Simulation summary

Zr8C3N2 in C2/m, interstitial P atom by r2SCAN meta-GGA => binding energy of one added P atom 2.19 eV, volume that one added P atom takes up 13.3 Å³, change of the cell's net moment with one P atom added 0.00 μB
Lu2Mo3O12 in Pbcn, interstitial P by r2SCAN meta-GGA (remark: with the framework broken) => binding energy of one added P atom -2.48 eV